PBEsol run on NiCu (Pmmn) finished: N(E) within ~0.4 eV of EF = 1.275 states/eV per atom, spin polarization near EF = -21.80 %, largest local spin magnetic moment μ_spin = 0.234 Bohr magnetons
r2SCAN run on trigonal Mg2Y2LuIn (P-3m1) finished: N(E) within ~0.4 eV of EF = 0.703 states/eV per atom, highest phonon frequency at q = 0 for the cell used in the calculation = 241.6 cm⁻¹, enthalpy of mixing ΔH_mix from the P-3m1 end members Mg2Y3In and Mg2Lu3In = -4.520 meV/atom
r²SCAN+SOC run on tetragonal Sc8Zr2LiZn (I4/mmm) finished: N(E) within ~0.4 eV of EF = 1.276 states/eV per atom
PBEsol+SOC run on orthorhombic CoCuCrS4 (P222) finished: N(E) within ~0.4 eV of EF = 0.516 states/eV per atom, largest local spin magnetic moment μ_spin = 1.433 Bohr magnetons, largest magnitude of the atomic orbital moment μL = 0.082 Bohr magnetons
r2SCAN run on Au2Ag8InSn (Cm) finished: N(E) within ~0.4 eV of EF = 0.265 states/eV per atom, G_VRH = 23.66 GPa, E_VRH = 65.66 GPa, highest phonon frequency at q = 0 for the cell used in the calculation = 169.0 cm⁻¹, enthalpy of mixing ΔH_mix from the Amm2 end members AuAg4Sn and AuAg4In = 0.099 meV/atom, VRH Poisson's ratio = 0.388
HISS+SOC run on orthorhombic Ta2NbPd6Al3 (Cmmm) finished: N(E) within ~0.4 eV of EF = 0.453 states/eV per atom, enthalpy of mixing ΔH_mix from the P4/mmm end members NbPd2Al and TaPd2Al = -2.578 meV/atom
r²SCAN+rVV10 run on orthorhombic TaNi2 (Cmmm) finished: N(E) within ~0.4 eV of EF = 1.082 states/eV per atom
r2SCAN run on monoclinic Sc3Bi2Te (C2/m) finished: N(E) within ~0.4 eV of EF = 0.496 states/eV per atom, highest phonon frequency at q = 0 for the cell used in the calculation = 213.0 cm⁻¹
WC run on orthorhombic In5N2PAs2 (Imm2) finished: N(E) within ~0.4 eV of EF = 0.052 states/eV per atom
WC run on orthorhombic TiNbPd4 (Cmmm) finished: N(E) within ~0.4 eV of EF = 0.562 states/eV per atom
HSE06+D3(BJ) run on Pt4TeS3Se4 (Cm) (remark: doubtful: it relaxed to a cell whose proportions differ from the given one's by over 8%) finished: N(E) within ~0.4 eV of EF = 0.164 states/eV per atom, enthalpy of mixing ΔH_mix from the P2/m end members PtSSe and PtTeSe = 12.82 meV/atom
r2SCAN run on BaPbMo2O6 (Fm-3m) finished: N(E) within ~0.4 eV of EF = 0.402 states/eV per atom, highest phonon frequency at q = 0 for the cell used in the calculation = 622.1 cm⁻¹
r²SCAN+rVV10 run on tetragonal Zr6Ti4AgAu (I4/mmm) finished: N(E) within ~0.4 eV of EF = 1.071 states/eV per atom
r²SCAN+SOC run on Au2CuAgIn8 (I4/mmm) finished: N(E) within ~0.4 eV of EF = 0.317 states/eV per atom, enthalpy of mixing ΔH_mix from the P4/mmm end members AuCuIn4 and AuAgIn4 = 0.938 meV/atom
r²SCAN+D3(BJ) run on Sb2N4SeS3 (Cm) finished: N(E) within ~0.4 eV of EF = 0.339 states/eV per atom, highest phonon frequency at q = 0 for the cell used in the calculation = 2409 cm⁻¹, enthalpy of mixing ΔH_mix from the C2/m end members SbN2Se2 and SbN2S2 = 1.712 meV/atom
PBEsol run on orthorhombic Zr3Hf2TiGe2Si (Amm2) finished: N(E) within ~0.4 eV of EF = 0.674 states/eV per atom, G_VRH = 82.83 GPa, E_VRH = 207.3 GPa, highest phonon frequency at q = 0 for the cell used in the calculation = 425.6 cm⁻¹, enthalpy of mixing ΔH_mix from the P-62m end members Zr3Ti3Ge2Si and Zr3Hf3Ge2Si = 5.850 meV/atom, VRH Poisson's ratio = 0.251
r2SCAN run on rhombohedral Al2GaB6 (R-3m) finished: N(E) within ~0.4 eV of EF = 0.121 states/eV per atom, highest phonon frequency at q = 0 for the cell used in the calculation = 958.2 cm⁻¹, enthalpy of mixing ΔH_mix from the P6/mmm end members AlB2 and GaB2 = 16.47 meV/atom
r2SCAN run on pyrite-type PtBi2 finished: N(E) within ~0.4 eV of EF = 0.345 states/eV per atom
PBEsol+SOC run on tetragonal CdCrSn (P4/nmm) finished: N(E) within ~0.4 eV of EF = 0.640 states/eV per atom, largest local spin magnetic moment μ_spin = 3.192 Bohr magnetons, largest magnitude of the atomic orbital moment μL = 0.029 Bohr magnetons
r2SCAN run on cubic Ti6In2ON (Fm-3m) finished: N(E) within ~0.4 eV of EF = 0.808 states/eV per atom, spin polarization near EF = 30.54 %, largest local spin magnetic moment μ_spin = 0.580 Bohr magnetons
TM run on monoclinic TiTe3 (P2_1/m) finished: N(E) within ~0.4 eV of EF = 0.373 states/eV per atom
SG4 run on monoclinic LuScIn4S8 (C2/m) finished: N(E) within ~0.4 eV of EF = 0.375 states/eV per atom, enthalpy of mixing ΔH_mix from the Imma end members ScIn2S4 and LuIn2S4 = 1.404 meV/atom
optB86b-vdW run on monoclinic LiNiO2 (P2_1/c) finished: N(E) within ~0.4 eV of EF = 0.287 states/eV per atom, spin polarization near EF = 67.55 %, largest local spin magnetic moment μ_spin = 0.707 Bohr magnetons
LDA run on 4Hb-TaS2 (P6_3/mmc), under biaxial strain of -2.25% in the (11-20) plane finished: N(E) within ~0.4 eV of EF = 0.515 states/eV per atom
LDA+SOC run on orthorhombic ScMnFe2Co2 (Imm2) finished: N(E) within ~0.4 eV of EF = 1.077 states/eV per atom, largest local spin magnetic moment μ_spin = 3.370 Bohr magnetons, largest magnitude of the atomic orbital moment μL = 0.068 Bohr magnetons
r2SCAN run on BaSrInGaAl2 (Imm2) finished: N(E) within ~0.4 eV of EF = 0.286 states/eV per atom, highest phonon frequency at q = 0 for the cell used in the calculation = 258.2 cm⁻¹, enthalpy of mixing ΔH_mix from the P4mm end members BaSrGa2Al2 and BaSrIn2Al2 = 6.387 meV/atom
optB86b-vdW run on tetragonal W2Nb2GeSi7 (P4mm) finished: N(E) within ~0.4 eV of EF = 0.259 states/eV per atom
HSE06 run on tetragonal TiZrGe (P4/nmm) finished: N(E) within ~0.4 eV of EF = 0.657 states/eV per atom, highest phonon frequency at q = 0 for the cell used in the calculation = 280.5 cm⁻¹
LDA run on orthorhombic Zr2Nb2AlGa (Cmcm) finished: N(E) within ~0.4 eV of EF = 0.822 states/eV per atom
HSE06+D3(BJ) run on Ti2PSe2 (C2/m) finished: N(E) within ~0.4 eV of EF = 0.293 states/eV per atom
LDA run on LiSe8 (C2/m) finished: N(E) within ~0.4 eV of EF = 0.292 states/eV per atom
TM run on monoclinic NbO2 (Cm) finished: N(E) within ~0.4 eV of EF = 0.462 states/eV per atom